Simulation summary

Task: estimate the hybrid DFT (HSE06) result for O vacancy (V_O) diffusion in wurtzite BeO (+2 charge state) (remark: not checked against measurements).
Answer: single-hop diffusion barrier at the second-shortest hop distance of 2.69 Å 2.49 eV

Q: What does r²SCAN on a learned potential's paths give for Co migration by the vacancy mechanism in Co5Ge3 (C2/c) (path: the easiest)?
A: The migration barrier is 1.59 eV.